Q: What does r2SCAN give for ScTaB3 [Cmcm, No. 63]?
A: The formation energy is -0.89 eV/atom.

Task: estimate the r2SCAN result for Ti11MoRe2Os2B16 [Pmm2, No. 25].
Answer: formation energy -0.96 eV/atom

Task: estimate the r2SCAN result for BiGaGe7O18 [P-421m].
Answer: formation energy -1.69 eV/atom

Q: What does r2SCAN give for BeGa2SiAs4 [I-42m, No. 121]?
A: The formation energy is -0.36 eV/atom.

Task: estimate the r2SCAN result for Mg2Zn2InNS4 [Pca2_1, No. 29].
Answer: formation energy -1.03 eV/atom

Task: estimate the PBEsol result for Ti3P [Pnma, No. 62].
Answer: formation energy -0.89 eV/atom

Task: estimate the r2SCAN result for Sr3Cu2Al2O5S2 [I4/mmm, No. 139].
Answer: formation energy -2.50 eV/atom

Q: What does r2SCAN give for Al5WO9 [P-3, No. 147]?
A: The formation energy is -3.02 eV/atom.

Q: What does r2SCAN give for spinel Sn2GeN4?
A: The formation energy is 0.11 eV/atom.

Q: What does r2SCAN give for HfVCr [Imma, No. 74]?
A: The formation energy is 0.03 eV/atom.

Q: What does r2SCAN+rVV10 give for TlGaO3 [P63/mmc]?
A: The formation energy is -1.47 eV/atom.

Task: estimate the r2SCAN result for Ca3CdZrTi3O12 [P2, No. 3].
Answer: formation energy -3.24 eV/atom

Task: estimate the r2SCAN result for BiMgZnInO6 [Pna2_1, No. 33].
Answer: formation energy -1.71 eV/atom

Q: What does r2SCAN give for Fe6P2H [Fm-3m, No. 225]?
A: The formation energy is -0.10 eV/atom.

Q: What does r2SCAN give for Sc6Tl2O [Fm-3m]?
A: The formation energy is -0.96 eV/atom.

Task: estimate the r2SCAN result for CsY4Ni3C9 [Pmn2_1, No. 31].
Answer: formation energy -0.30 eV/atom

Q: What does r2SCAN give for BeGa2SnP4 [I-4, No. 82]?
A: The formation energy is -0.41 eV/atom.

Q: What does r2SCAN give for V2MnFe [Fm-3m] (no spin)?
A: The formation energy is -0.02 eV/atom.

Q: What does r2SCAN give for cubic spinel zinc silicate?
A: The formation energy is -2.16 eV/atom.
As measured, Zn2SiO4 (R-3) has a formation enthalpy of -1636.7 kJ/mol, or -2.4233 eV/atom (298 K).

Task: estimate the r2SCAN result for Ti6SnC3 [P6_3/mmc, No. 194].
Answer: formation energy -0.74 eV/atom

Task: estimate the PBEsol result for YBiHf2O8 [P2, No. 3].
Answer: formation energy -2.78 eV/atom

Q: What does r2SCAN give for Be3Ga8GeSi2B2As16 [P-4, No. 81]?
A: The formation energy is -0.30 eV/atom.

Q: What does revTPSS give for RhPtBe4 [F222, No. 22]?
A: The formation energy is -0.57 eV/atom.

Task: estimate the r2SCAN result for tetragonal double perovskite Sr2GaSbO6.
Answer: formation energy -2.47 eV/atom